| crystal | symmetry | case | theory | remark | result |
|---|---|---|---|---|---|
| V2WC2 | R-3m, no. 166 | - | DFT-HSE06 | - | density of states within about 0.2 eV of the Fermi level 0.561 states/eV per atom |
| antiperovskite AlSc3C | - | - | HISS | - | density of states within about 0.2 eV of the Fermi level 0.085 states/eV per atom |
| NbNi | P21/m, no. 11 | on the lattice of NiHf | DFT-PBEsol | - | density of states within about 0.2 eV of the Fermi level 1.137 states/eV per atom; mean Fermi velocity 1.947 10⁵ m/s |
| AlZnAuTi | F-43m, no. 216 | - | DFT-r2SCAN | - | density of states within about 0.2 eV of the Fermi level 0.722 states/eV per atom; mean Fermi velocity 2.852 10⁵ m/s; Drude plasma energy (mean over directions) 3.803 eV; resistivity times mean free path, ρλ (mean over directions) 13.42 10⁻¹⁶ Ω m² |
| RuMo2Ti2 | I4/mmm, no. 139 | - | mBEEF | - | density of states within about 0.2 eV of the Fermi level 0.462 states/eV per atom |
| Hf3GeSn2 | P3m1, no. 156 | - | optB88-vdW | - | density of states within about 0.2 eV of the Fermi level 0.593 states/eV per atom |
| kotulskite (PdTe) | P63/mmc | +2.4% uniaxial strain along [1-100] | DFT-HSE06 | - | density of states within about 0.2 eV of the Fermi level 0.378 states/eV per atom; energy relative to the unstrained cell 1.073 meV/atom; uniaxial stress, positive in tension 0.838 GPa |
| IrRu5CrTi | Amm2, no. 38 | - | DFT-HSE06 | - | density of states within about 0.2 eV of the Fermi level 0.692 states/eV per atom |
| HfSe | P-6m2, no. 187 | - | SCAN | - | density of states within about 0.2 eV of the Fermi level 0.070 states/eV per atom |
| RuVO4 | Cmmm, no. 65 | - | DFT-r2SCAN | doubtful: the cells may be in different spin or electronic states, so their differences needn't come from the stated change | density of states within about 0.2 eV of the Fermi level 0.562 states/eV per atom |
| Ag4IrCu | I422 | - | LAK | - | density of states within about 0.2 eV of the Fermi level 0.390 states/eV per atom |
| NbZr3CN3 | Pmm2 | - | DFT-PBEsol | doubtful: the k-mesh, or the interpolation on it, may be too coarse | density of states within about 0.2 eV of the Fermi level 0.330 states/eV per atom |